DFT results

1. α-Al<sub>2</sub>O<sub>3</sub> (space group R-3c), Mg replacing Al paired with Zn replacing Al, charge +1, spin 3/2, about C1 symmetry, nucleus: O with 3 Al at 1.88 to 2.05 Å, 6.18 Å from the atom with the most spin: HSE06 p-projected spin magnetization within the atom's PAW sphere 0.557 electrons
2. Ti (space group P63/mmc), La on Ti's site: PBEsol on r²SCAN geometries (remark: not checked against measurements) solution energy of La relative to bulk La 1.58 eV
3. the reaction RuCl4* → RuCl3* + Cl* on Ru/Si-terminated CsCl-type RuSi(110) precovered with 7.2 CH3 per nm², 0.97 nm² cell: rev-vdW-DF2 (remark: this method missed its lab check on clean surfaces' barriers; the saddle has no imaginary mode on a rigid slab; the surface itself rearranges; the layer rearranges into a higher form than its reference, and a lower one may exist) E<sub>TS</sub> − E(gas-phase reactant) -1.06 eV, transition-state energy relative to that on the clean surface, both referenced to the gas phase 2.92 eV
4. isolated Mn atom adsorbed at the B-type ledge of Ir(111) (triangular microfacet geometry): transition-state theory on r²SCAN+rVV10 (remark: this method missed its lab check on barriers) per-path rate constant for adatom hopping on the terrace at 25 °C 1.9e+09 s⁻¹, per-path rate constant for adatom hopping on the terrace at 100 °C 8e+09 s⁻¹, per-path rate constant for adatom hopping on the terrace at 250 °C 4.1e+10 s⁻¹, per-path rate constant for adatom hopping on the terrace at 400 °C 1e+11 s⁻¹
5. amorphous phase of In-Ga-Zn-O with 3:2:1 cation stoichiometry, O atom (bonded to 2 In and 1 Zn; 2.46 Å from the defect) at interstitial H (charge -1; as H on metal; nearest metals In at 1.8 Å, In at 1.9 Å, In at 2.7 Å, In at 3.0 Å and Zn at 3.2 Å): r²SCAN (remark: not checked against measurements; a learned potential made the glass; usually not the lowest form at this charge; without the cell's charged background, about 0.2 eV higher per unit of positive charge; with the core hole its sign may differ) O 1s BE shift (initial state only) vs. mean O BE of the defect-free film -0.68 eV, ΔE<sub>B</sub>(O 1s, initial state) with respect to the same site in the defect-free cell -0.43 eV
6. diamond-cubic Ge (space group Fd-3m), interstitial Zn, at the measured lattice, charge +1, spin 1/2, about Td symmetry, nucleus: Ge with 4 Ge at 2.45 Å, 7.36 Å from the atom with the most spin, mean of 4 alike: DD-PBE0 on HSE06 geometries (remark: probably depends on the cell's size; the isotropic part lacks core polarization) isotropic ⁷³Ge hyperfine constant -1.97 MHz, ⁷³Ge dipolar hyperfine constant T (A∥ = a<sub>iso</sub> + 2T) -0.03 MHz
7. rutile GeO2 (space group P42/mnm), interstitial B, charge +3, no free-carrier scattering, 1e20 defects/cm³, averaged over directions: PBEsol (partly with r²SCAN force constants) + T-matrix and Boltzmann transport (remark: the same calculation in r2SCAN missed its lab check on dopants that give free carriers; the defect's scattering is probably a little low) reduction in lattice thermal conductivity at room temperature 28 %, increase in inverse thermal conductivity at room temperature 8.4 m K/kW
8. amorphous phase of In-Ga-Zn-O with 1:4:1 cation stoichiometry, O atom (bonded to 3 Ga; 1.77 Å from the defect) at an O vacancy (charge +2; the missing O was bonded to 3 Ga; nearest metals Ga at 2.4 Å, Ga at 2.8 Å, Ga at 2.9 Å, Ga at 3.2 Å and Ga at 3.3 Å): HSE06 on r²SCAN geometries (remark: such values missed their lab check; a learned potential made the glass; includes a lasting rearrangement of the glass) ¹⁷O quadrupolar coupling constant C_Q 4.43 MHz
9. decomposition of SiH<sub>3</sub>N(CH<sub>3</sub>)<sub>2</sub>* to SiH<sub>2</sub>N(CH<sub>3</sub>)<sub>2</sub>* + H* over silicon-terminated tetragonal MoSi<sub>2</sub>(112) with preadsorbed bromine (6.5 atoms/nm²), 1.24 nm² surface supercell: harmonic transition-state theory on rev-vdW-DF2 (remark: this method missed its lab check on clean surfaces' barriers; the layer has a lower arrangement that the search missed; the surface itself rearranges; may be too fast, as any rise to the separated fragments isn't counted) log10(reaction probability per collision from the gas) at 300 °C, site blocking by the layer ignored -10.2
10. initially bare hexagonal La<sub>2</sub>O<sub>3</sub>(0001) after adsorption of 7.5 HF per nm², removal of one surface atom as LaF3(g), surface unit cell of 1.20 nm²: HSE06//r²SCAN+rVV10 (remark: not checked against measurements; a rebuilt layer, which a real surface needn't reach; an upper bound) removal energy at the easiest site found, with any ligands taken from the surface 7.09 eV
11. monoclinic HfO<sub>2</sub>, Sc replacing Hf paired with W replacing Hf, charge +2, spin 1/2, about C1 symmetry, nucleus: Hf with 7 O at 2.04 to 2.25 Å, 2.25 Å from the atom with the most spin: DD-PBE0 on HSE06 geometries spin-up minus spin-down electron count in the atom's Voronoi cell -0.011 electrons
12. the reaction cyclo[C(CH2O)CHCHCHCH]* → cyclo[C(CHO)CHCHCHCH]* + H* on Rh(100): RPBE//rev-vdW-DF2 (remark: not checked against measurements) reaction energy for separately adsorbed reactants and products -0.21 eV
13. sp²-bonded amorphous BN, reaction B-N + H2 → B-H + H-N of one molecule with one B-N bond, one bond selected for low TS and product energies, r = 1.51 Å, CN(attacked B) = 3 N, CN(leaving N) = 3 B, angles to the bond at the leaving atom 105° and 135°: r²SCAN+rVV10 (remark: the glass is a bond-switching model) ZPE correction to the barrier measured from the separated reactants (free gas and empty glass) 0.16 eV
14. amorphous phase of In-Ga-Zn-O with 2:1:3 cation stoichiometry, O atom (bonded to 3 In; 3.91 Å from the defect) at interstitial H (charge -1; as H on metal; nearest metals Ga at 1.6 Å, In at 2.1 Å, In at 2.9 Å, Zn at 3.4 Å and Ga at 3.7 Å): LAK on r²SCAN geometries (remark: such values missed their lab check; a learned potential made the glass; usually not the lowest form at this charge; includes a lasting rearrangement of the glass) ¹⁷O quadrupolar coupling constant C_Q 3.25 MHz
15. post-reactive complex for WH<sub>2</sub>F<sub>4</sub> + SiH<sub>4</sub> → WH<sub>3</sub>F<sub>3</sub> + SiH<sub>3</sub>F (ligand exchange, gas phase), S = 0: ωB97X-D3(BJ) r(Si–F) for the bond made in the reaction 1.66 Å, Mayer bond order for the silicon–fluorine bond established in the course of the reaction 0.85
16. V_O+F near the SiO<sub>2</sub>-on-Si(001) interface (model 3), 1.8 Å into the a-SiO<sub>2</sub> from interface 1: r²SCAN (remark: one site in one model; its depth differs with its charge; not checked against measurements) F binding energy at fixed charge state q = 0 (free-atom reference, positive = bound) 4.62 eV, F detachment energy to a free atom (electron chemical potential at the Si conduction band bottom, positive if bound) 4.62 eV